Simulation summary

compound, symmetry, case, method, remark, result
wurtzite beryllium oxide, -, "Li_Be, net spin 1 μB at charge 0 and 0 μB at charge -1", r²SCAN, such values missed their lab check, "effective phonon energy at charge 0, 0/-1 configuration coordinate 59 meV; lattice relaxation energy in charge state -1, starting from the relaxed structure of charge state 0 0.77 eV; Huang–Rhys factor S for relaxation in charge state -1 from the geometry of charge state 0 7.0; effective phonon energy at charge -1, 0/-1 configuration coordinate 95 meV; spectral width of the emission at T = 0 K (e⁻ capture, initial q = 0) 0.76 eV"
rhombohedral LaAlO3, R-3c, In on La's site, r²SCAN, this charge state isn't settled, indium Bader net charge at a total defect charge of +2 1.97 e
"F-terminated Si(100)-(2×1), one F per dimer atom", -, "etch step F(g) → F (on the site's own Sn), with none of the surface's bonds parted (the first reaction of F• near the Sn-Si back bond of (*Si)2SnF2; once the site has reacted with 1 F2; Sn in place of the reacting Si atom), 1.18 nm² cell", r²SCAN+rVV10, its electronic state is in doubt, new Sn–F bond length in the product 1.98 Å
monoclinic IGZO, P2/m, "Mg_Zn-Zn_Ga, with its cations ordered, net spin 1 μB at charge 0 and 0 μB at charge -1", r²SCAN, "from an extrapolated curve; such barriers missed their lab check, and real ones can be far lower", "Marcus-theory energy barrier to electron capture, initial charge 0 0.92 eV; Eb,p (classical, CC diagram, q = -1 before capture) 0.02 eV; Marcus-theory energy barrier to hole capture, initial charge -1 0.03 eV"